DFT (LDA) predicts that monoclinic Pd2Ru2GeSi3 in Pm, #6 (remark: doubtful: it includes the strain energy of another functional's geometry) has a ΔHf of -0.58 eV per atom.
DFT-PBEsol gives trigonal ZnMgTe2 in P3m1, #156 (remark: without LO-TO splitting) a maximum zone-center phonon frequency (no LO-TO splitting) of 262 cm^-1.
PET-OMat-S (machine-learned potential) predicts that orthorhombic Al2PAs in Pmn21, #31 has a K0 of 75 GPa.
MS2 gives NaBa3N in P63/mmc (remark: doubtful) an average DOS within approximately ±0.2 eV of the Fermi level of 0.723 states/eV per atom.